1. La3AlO6(110) slab in Cmc21, #36: r2SCAN+rVV10 VBM depth below vacuum 4.80 eV
2. calcium gallate(110) slab in Pna21, #33: r2SCAN VBM depth below vacuum 6.08 eV
3. K2GeTe4 in P21/c, (100) surface: r2SCAN+rVV10 VBM depth below vacuum 4.74 eV
4. chalcopyrite BeSiN2 in I-42d, (110) surface: r2SCAN VBM depth below vacuum 6.37 eV
5. Ba3FeN3(0001) slab in P63/m, #176: r2SCAN VBM depth below vacuum 2.28 eV
6. TlBrCl in Fmm2, (010) surface: r2SCAN+rVV10 VBM depth below vacuum 7.00 eV
7. HgInAsSe(11-20) slab in R3m, #160: r2SCAN VBM depth below vacuum 5.36 eV
8. mercurous azide(100) slab in P21/c, #14: r2SCAN+rVV10 VBM depth below vacuum 6.29 eV
9. CuAu-ordered silver indium selenide(001) slab in P-4m2, #115: r2SCAN VBM depth below vacuum 5.31 eV
10. Bi2MgTe4(0001) slab in R-3m, #166: r2SCAN VBM depth below vacuum 5.43 eV
11. gallium nitride(10-10) slab: r2SCAN+rVV10 VBM depth below vacuum 5.89 eV; vs experiment: GaN (P63mc): ionisation energy = 7.5 eV (p-type; sum of electron affinity and band gap)
12. Ga2Si2O7(100) slab in P21/c, #14: r2SCAN VBM depth below vacuum 8.45 eV